In experiments on SnO2 (rutile, P42/mnm), the electron affinity is 4.5 eV (approximate, from conduction band minimum versus vacuum). Within DFT (r2SCAN), the (100) facet of SnO$_2$ (#87) (16.2 Å thick film) is found to have an E$_{vac}$ − E$_{CBM}$ of 6.52 eV.

Within HSE06@PBE, the (010) facet of ordered Ga$_{0.75}$Al$_{0.25}$P$_{0.75}$As$_{0.25}$ (#8) (5.9 Å thick film) is found to have an E$_{vac}$ − E$_{CBM}$ of 4.71 eV.

The (010) surface of Ga2Te3 (Cc) (19.3 Å film) was studied in PBEsol+D3, where its E$_{vac}$ − E$_{CBM}$ equals 4.36 eV.

A sheet of WMoTe4 was studied in DFT-PBEsol, where its E$_{vac}$ − E$_{CBM}$ equals 3.67 eV.